Task: estimate the r²SCAN+rVV10 result for a bilayer of WSiGeN4 (N-Si-N-W-N-Ge-N from the bottom) on WSiGeN4 (N-Ge-N-W-N-Si-N from the bottom) with its upper layer shifted 7/12 of the cell's long diagonal from AbBcBbA AcCbCcA stacking (sites lettered from the bottom, anions in capitals, AbBcBbA BaAcAaB is at 1/3) (remark: not checked against measurements).
Answer: ΔE vs. AbBcBbA BaAcAaB stacking 50.53 meV per unit cell and distance from the top atomic plane of the lower layer to the bottom atomic plane of the upper layer 3.142 Å

Q: What does optB86b-vdW give for an antiparallel bilayer of WGe2N4 midway between AbBcBbA BaAcAaB and AbBcBbA CbBaBbC stacking (sites labeled bottom to top, uppercase for anions and lowercase for cations) (remark: not checked against measurements)?
A: The ΔE vs. AbBcBbA BaAcAaB stacking is 35.81 meV per unit cell and the distance from the top atomic plane of the lower layer to the bottom atomic plane of the upper layer is 2.975 Å.